Q: What does r²SCAN give for Ni4Pd5Cu [P4/m]?
A: The density is 10.62 g/cm³, the energy above competing phases is 51 meV/atom, the cohesive energy is 4.29 eV/atom and the states at Fermi level is 1.08 per eV per atom.

Q: What does r²SCAN give for I₂O₅ (103̄) [P2₁/c, #14]?
A: The surface energy is 0.28 J/m2.

Task: estimate the r²SCAN+U result for MnV₄O₅ [Cmcm, #63].
Answer: magnetic moment 0.00 μB/atom

Q: What does PBEsol give for MoMnC [P21/c]?
A: The magnetic moment is 0.00 μB/atom.